* Y3Si2 (yttrium silicide) (P4/mbm, no. 127): DFT (PBE) mass density 4.51 g/cm³, decomposition energy (negative if stable) 23 meV atom⁻¹, cohesion energy 5.07 eV per atom, electronic DOS g(EF) 0.91 per eV per atom
* K3VO(CO3)(O2)2 (Cm): r2SCAN meta-GGA net magnetic moment μ 0.00 Bohr magnetons per atom
* Li2ZrTeO6 (R3, no. 146): r²SCAN, an upper bound stabilisation energy of the polar phase relative to the non-polar reference 2.5 meV atom⁻¹, polarization switching barrier 5.2 meV atom⁻¹
* intermetallic LuInSn2 (P4/mmm, no. 123): r²SCAN+rVV10 net magnetic moment μ 0.00 Bohr magnetons per atom
* GeSbCl (Pnnm, no. 58): r²SCAN+D4 calculated smallest direct gap 1.80 eV
* SeBr2Cl2 (I-42m, no. 121): r²SCAN+rVV10 with independent particles and HSE06's gap, at long wavelengths independent-particle birefringence Δn in the long-wavelength limit 0.143, static refractive index in the independent-particle approximation 2.32
* Zr5Te6 (Pm): r²SCAN with spin-orbit coupling Fermi-surface-averaged spin splitting in r²SCAN 22 meV
* In2(BF4)F (P-1, no. 2): r²SCAN with independent particles and HSE06's gap, at 589 nm Δn at 589 nm (for hν < direct Eg) 0.133, refractive index n at 589 nm (below the direct band gap) 1.96
* Ba3SbF4 (P4/mmm, no. 123): HSE06 under pressure (with r²SCAN+rVV10's cells and pressures) derivative of the minimum direct HSE06 bandgap with respect to ln V -1.31 eV
* Ga2TiF6 (gallium titanium fluoride) (R3m, no. 160): DFT (PBEsol) volume per atom 19.9 Å³/atom
* LaIrSi2 (Cmcm): r2SCAN meta-GGA formation energy from the elements -1.01 eV per atom
* YAlC (yttrium aluminum carbide) (Cmcm, no. 63): r2SCAN meta-GGA net magnetic moment μ 0.00 Bohr magnetons per atom
* Mg3Zn (Cmcm): r2SCAN meta-GGA volume per atom 20.0 Å³/atom
* Li2CeP2 (lithium cerium phosphide) (P-3m1, no. 164), temperature: 600: scattering in proportion to the density of states in r²SCAN with spin-orbit coupling thermopower of the undoped material at 600 K with DOS-proportional scattering 767 μV/K
* Ti2Nb7S (Amm2): r²SCAN, from the Fermi surface average plasma frequency 4.83 eV
* cesium scandium molybdate (P-3m1, no. 164): r2SCAN meta-GGA net magnetic moment μ 0.00 Bohr magnetons per atom